Simulation summary

[r2SCAN meta-GGA] antiperovskite Lu3AlC (Pm-3m): volume = 21 Å³/atom
[r2SCAN+rVV10] BiCu3S4Sn (Pm): volume = 21 Å³/atom
[r2SCAN meta-GGA] PtN2 (Pa-3): volume = 9 Å³/atom
[r2SCAN meta-GGA] BIr2Sc6 (P42/mmc): volume = 19 Å³/atom
[r2SCAN meta-GGA] AgNbO4Sr (P1): volume = 15 Å³/atom
[r2SCAN+U] CoNiO4Ru (Imma): volume = 11 Å³/atom
[r2SCAN+rVV10] AlHTe (Immm): volume = 29 Å³/atom
[r2SCAN meta-GGA] IrLiMn2Pt2 (P4/mmm): volume = 14 Å³/atom
[r2SCAN+rVV10] KP3I4 (P21/c): volume = 35 Å³/atom
[HSE06 hybrid DFT] Tl2TiO5 (Pnma): volume = 13 Å³/atom
[r2SCAN meta-GGA] AcPdO3 (Pnma): volume = 14 Å³/atom
[r2SCAN meta-GGA] Ra2SiO4 (P213): volume = 21 Å³/atom
[r2SCAN+rVV10] Bi2ZrSnS6 (Cm): volume = 26 Å³/atom
[r2SCAN meta-GGA] Ba3P3Ru (C2/m): volume = 28 Å³/atom
[r2SCAN+rVV10] S5W2 (C2/c): volume = 19 Å³/atom
[r2SCAN meta-GGA] In3Rh (P42/mnm): volume = 22 Å³/atom